Simulation summary

Crystal & Symmetry & Theory & Result \\
\hline
InAlN2 & #115 & r2SCAN & formation enthalpy -0.78 eV/atom \\
TlBaTiNbO6 & #160 & HSE06 & formation enthalpy -2.64 eV/atom \\
ZrRuSi2 & #63 & r2SCAN & formation enthalpy -0.73 eV/atom \\
ScSnS3 & #148 & r2SCAN+rVV10 & crystallographic density D_x 3.54 g/cc; E_compound − E_competing phases 82 meV per atom; cohesive energy per atom 4.67 eV/atom \\